DFT results

| compound | symmetry | system | theory | result |
|---|---|---|---|---|
| 4H-carborundum | - | defect pair of Ge at the Si position and vanadium at the Si position | r²SCAN | lowest energy found relative to the nearest pair (charge +1, 4.36 Å apart) 0.01 eV |
| Cs2TlBr5 | Pnma | (101) surface, ending in CsTlBr over Br | r²SCAN+rVV10 | surface energy 0.22 J/m2 |
| YNiSi3 | Cmmm | (001) surface, ending in NiSi2 over YSi | r²SCAN | work function 5.17 eV |
| α-titanium nitride iodide | - | I monovacancy, at the chemical potentials of the host's decomposition phases | r²SCAN+rVV10 with HSE06 band edges | formation energy with Fermi level at valence band top (charge +1) 0.26 eV; formation energy with Fermi level at valence band top (charge 0) 0.80 eV |